First-principles data

gas-phase abstraction from Ga(CH$_{3}$)$_{3}$ by atomic oxygen to form Ga(CH$_{2}$)(CH$_{3}$)$_{2}$ and OH was studied in ωB97X-D3(BJ), where its q$_{Hirshfeld}$(Ga) in product 1 equals 0.49 e, its distance between the newly bonded O and H atoms in the second product equals 0.98 angstrom, its BO_Mayer(O–H) of the new bond in product 2 equals 0.99 and its charge on the oxygen centre in the second product by Hirshfeld partitioning equals -0.17 e.